First-principles data

GGA-PBEsol predicts that a Ge_Al center in fluorite-type Al2Cu [Fm-3m] (dopant: Ge, 12.5%) (remark: doubtful) has an electronic DOS in a window of about ±0.4 eV centered on the Fermi energy of 0.298 states/eV per atom.
PET-OMat-S (machine-learned potential) predicts that a Cu_Ni center in NiZnAl4 [I422] (1 in every 4 substituted) has a substitutional energy of 0.90 eV.
GGA-PBE gives the (0001) surface plane of TaGeSi [P3212] (8.9 Å thick layer) (remark: doubtful: it includes the strain energy of another functional's geometry) a specific surface energy of 2.01 J/m2.
GGA-PBEsol predicts that anatase TiO2 [I41/amd] has a calculated min. direct gap of 2.363 eV. In the lab, it shows a smallest direct gap of 3.5 eV (anatase).
GGA-PBE gives Zr2NbN3 [P-3m1] an E_form of -1.51 eV per atom.
GGA-PBEsol predicts that a Zn_Ga center (site 2 of 4) in Ca3Ga8 [Immm] (dopant: Zn, 6.25%) has an electronic DOS in a window of about ±0.4 eV centered on the Fermi energy of 0.352 states/eV per atom.
r²SCAN+rVV10 predicts that the (010) surface plane of Ga4AlAs4Sb [Cm] (8.1 Å thick layer) has an ionization energy of 5.20 eV.
GGA-PBEsol gives the (100) surface plane of Al3P2As [Imm2] (5.9 Å thick layer) an ionization energy of 5.51 eV.
rSCAN predicts that AlIn5PNAs3Sb [P1] (remark: doubtful: it includes the strain energy of another functional's geometry) has a ΔE_mix vs. P1 AlIn5P2As3Sb and P1 AlIn5N2As3Sb of 7.814 meV/atom.
GGA-PBE predicts that Ge5SSeTe3 [Cm] has a shortest interatomic contact of 2.493 Å.
r²SCAN+rVV10 gives a slab model of the (0001) surface of Ag (roughly 7 Å in thickness, outermost Ag sites occupied by Au) (remark: doubtful) an E_vac − EF of 5.13 eV.
optB86b-vdW predicts that a Bi_Si center (site 4 of 4) in Ti3IrSi4 [Pm] (dopant: Bi, 12.5%) has an electronic DOS in a window of about ±0.4 eV centered on the Fermi energy of 0.621 states/eV per atom.
r²SCAN predicts that an In_Sn center (site 2 of 2) in Sn2SiGe3 [P3m1] (dopant: In, 5.56%) has an electronic DOS in a window of about ±0.4 eV centered on the Fermi energy of 0.084 states/eV per atom.
GGA-PBEsol gives the (100) surface plane of TiVO4 [I-4m2] (3.7 Å thick layer) a ⟨dNN⟩ of 1.804 Å, a geometric slab thickness excluding atomic radii of 2.237 Å and a shortest interatomic contact of 1.702 Å.
HSE06+D3(BJ) predicts that the (10-10) surface plane of 2H delafossite GaCuO2 (7.9 Å thick layer) has a calculated energy gap of 1.86 eV. Experimentally, bulk GaCuO2 (delafossite) has an optical gap of 3.6 eV (direct absorption edge).
GGA-PBE gives PtPd2NiSi2Ge2 [Pm] a cell volume per atom of 15.4 Å³/atom.